Simulation summary

crystal; symmetry; case; method; remark; result
quartz (SiO₂); P3₂21; interstitial boron diffusion, path: the lowest for long-range travel along one line, charge +3; DFT-HSE06; "a rival form or path lies close; not checked against measurements"; "lowest principal component of the activation elastic dipole tensor, transition state minus the orientation average of the ground state (positive if the crystal expands) -6.4 eV; second-largest eigenvalue of the migration dipole tensor P_sad − ⟨Pgs⟩, ground state averaged over its orientations, positive sign for dilation -1.7 eV; largest eigenvalue of ΔPij = Pij(saddle) − ⟨Pij(ground state)⟩ averaged over orientations (positive for lattice expansion) 1.1 eV"
H-terminated Si(100)-(2×1), one H per surface dimer atom; -; bis(cyclopentadienyl)ruthenium adsorbed, 1.18 nm² cell; r²SCAN+rVV10; not checked against measurements; molecular adsorption energy (negative if bound) -0.56 eV
O-site vacancy in amorphous quaternary In–Ga–Zn–O, In:Ga:Zn = 4:2:3; -; 168-atom sample no. 3, Fermi level at the conduction band minimum, against ½O2; DFT-HSE06; "a learned potential made the glass; not checked against measurements; corrected for the glass's own relaxation"; minimum formation energy among the sites for charge +2 1.64 eV
Mo in place of one Si atom 2.5 Å below the Si-terminated tetragonal MoSi2(112) surface; -; -; RPBE on rescaled rev-vdW-DF2 geometries; the same calculation in rev-vdW-DF2 missed its lab check on pure metals; "Mo_Si defect formation energy with chemical potentials from solid Mo and solid Si 1.87 eV; E_seg (vs. equivalent site 4.4 Å deep, negative when this site is preferred) -0.31 eV"
amorphous InGaZnO_x (In/Ga/Zn molar ratio 5/1/3); -; "O atom (bonded to 2 In and 1 Zn; to 1 In and 2 Zn without the defect; 2.71 Å from the defect) at an O vacancy holding two H (charge 0; as two H on metals; the missing O was bonded to 3 In and 1 Zn; nearest metals In at 2.0 Å, In at 2.5 Å, Zn at 2.5 Å, In at 2.7 Å and In at 2.8 Å)"; HSE06 on r²SCAN geometries; "such values missed their lab check; a learned potential made the glass; includes a lasting rearrangement of the glass"; C_Q (e²qQ/h) of ¹⁷O 4.75 MHz
the Σ31 (651)[-111] symmetric tilt grain boundary in bcc Mo; -; -; PBEsol + Landauer transport; the same calculation in r2SCAN missed its lab check; "specific resistance (resistance × area) 0.605 fΩ m²; average electron reflection coefficient 42.4 %; Landauer conductance per unit area 0.7006 ×10¹⁵ S/m²"
β-Ga₂O₃ (C2/m) with substitutional Cl_O at a concentration of 1.6×10²¹ cm⁻³ (2.78% of O sites); -; periodic array of neutral dopants, site beside 3 Ga (1 of them tetrahedral), at the undoped r2SCAN lattice, site symmetry m, no spin-orbit coupling; LAK on r²SCAN geometries; not checked against measurements; "Fermi velocity relative to that of the undoped band, corrected for supercell zone folding 0.99; band-unfolding weight on the Fermi surface 96 %; Cl band character at EF 1.4 %; Fermi-surface band character from the original atom on the dopant site, before substitution 1.4 %"
hydroxylated rutile SnO2(110), with 4.7 terminal OH and 4.7 bridging OH per nm²; -; band of the bend of OH bonded to Sn (6 modes per cell), 1.3 nm² cell; r²SCAN+rVV10; such values missed their lab check in r2SCAN+rVV10; "intensity-weighted band centre (harmonic) 938 cm^-1; harmonic frequency with H replaced by D 691 cm^-1"
a-InGaZnO₄ at a low density of 5.53 g/cm³; -; "O atom (neighbours Ga at 1.88 Å (which has 4 O), In at 2.04 Å (4 O), In at 2.07 Å (5 O); 2.35 Å from the defect) at an O vacancy (charge +2; the missing O was bonded to 2 In and 1 Ga; nearest metals In at 2.1 Å, In at 2.5 Å, Ga at 2.6 Å, Ga at 3.2 Å and Zn at 3.6 Å)"; DFT-r2SCAN; "not checked against measurements; a learned potential made the glass; includes a lasting rearrangement of the glass; without the cell's charged background, about 0.2 eV higher per unit of positive charge; with the core hole its sign may differ"; "initial-state chemical shift of the O 1s binding energy from its mean in the defect-free film 0.65 eV; initial-state oxygen 1s core-electron binding energy minus that of the same atom without the defect 0.68 eV"
amorphous InGaZnO_x (In/Ga/Zn molar ratio 1/3/6); -; "O atom (neighbours Ga at 1.85 Å (which has 4 O), Zn at 2.02 Å (4 O), In at 2.23 Å (5 O); 2.41 Å from the defect) at an O vacancy (charge +1; the missing O was bonded to 1 In, 2 Ga and 1 Zn; nearest metals Ga at 1.7 Å, Zn at 1.9 Å, In at 2.5 Å, Ga at 2.7 Å and Ga at 3.0 Å)"; LAK on r²SCAN geometries; "not checked against measurements; a learned potential made the glass; it may ionize in a larger cell; this form is never the stable one in HSE06"; "oxygen-17 isotropic hyperfine coupling (HFC) -51.1 MHz; ¹⁷O hyperfine principal value (smallest in magnitude) -46.8 MHz; principal value of A(¹⁷O) with the second-largest magnitude -47.2 MHz; ¹⁷O hyperfine tensor eigenvalue of greatest magnitude -59.4 MHz"
gas-phase ion-pair formation e⁻ + SiHMe2Cl → SiHMeCl⁺ + CH3⁻ + e⁻; -; -; r²SCAN-D4//ωB97X-D3(BJ); not checked against measurements; Eth (thermochemical, 0 K) 11.10 eV
Ta(HF)(NH)F(ads) on nitrogen-terminated ε-TaN(101̄1); -; -; r²SCAN+rVV10//rev-vdW-DF2; the same calculation in rev-vdW-DF2 missed its lab check; E_form using solid Ta and HF, NH₃ and H₂ gases as references -4.04 eV
bixbyite In2O3; Ia-3; interstitial Ag, in the growth that favours it most, with chemical potentials relative to the elements of 0 eV for Ag; r²SCAN with HSE06 band edges; "a lower state may be missing; an unsure finite-size correction; not checked against measurements"; E_f(q = +3, EF = E_VBM) -0.47 eV
freestanding ZrO₂ membrane with (111) faces and 5 cation layers, derived from the monoclinic P21/c polymorph; -; at -3% biaxial strain, bare; r²SCAN+rVV10; not checked against measurements; "average bond distance in metal layer 1 counting inward from the surface (mean of top and bottom) 2.098 angstrom; average bond distance in metal layer 2 counting inward from the surface (mean of top and bottom) 2.117 angstrom; average bond distance in metal layer 3 counting inward from the surface (mean of top and bottom) 2.120 angstrom"
CH₃NH* → CH₃* + NH* on the Sc/Si-terminated ScSi(010) surface (lattice parameters c < a < b); -; -; harmonic transition-state theory on rev-vdW-DF2; this method missed its lab check on barriers; "log10(kf/s⁻¹) at 200 °C -4.6; log10(kf/s⁻¹) at 300 °C -1.4; log10(kf/s⁻¹) at 400 °C 0.8"
TiF₂Cl₂ → TiFCl₂ + F (gas phase); -; -; B2GP-PLYP-D3(BJ)//ωB97X-D3(BJ); not checked against measurements; D_0 5.55 eV